DFT results

Formula, Case, Method, Remark, "Log10 of the defect's diffusivity in cm²/s (at 100 °C, Fermi level at the conduction band minimum, with trapping at charge 0)"
O vacancy in amorphous Ga–Zn–O with a cation ratio Ga:Zn of 5:1, 174-atom model no. 4, r2SCAN + transition-state theory, a learned potential made the glass; not checked against measurements; corrected for the glass's own relaxation, -31.5